Simulation summary

rhombohedral RuCuAl4 (R-3m)
functional: PBEsol
C33: 203.8 GPa
C44: 40.18 GPa
Drude ħω_p (rms average over x, y and z): 5.769 eV
in-plane Drude plasma frequency: 6.510 eV
intraband plasma frequency ωp (E ∥ c): 3.882 eV
product of resistivity and electron mean free path, averaged over directions: 11.74 10⁻¹⁶ Ω m²